DFT results

Mg on Ta's site in amorphous Ta75Si25, mean over sites
functional: RPBE on r²SCAN geometries
remark: not checked against measurements; a learned potential made the glass; some hops end in hardly any well; sites were chosen for an easy hop of the host's atom
E_m into a neighbouring V_Ta: 0.15 eV
relative activation energy for vacancy hopping vs Ta (barrier difference less binding): -0.69 eV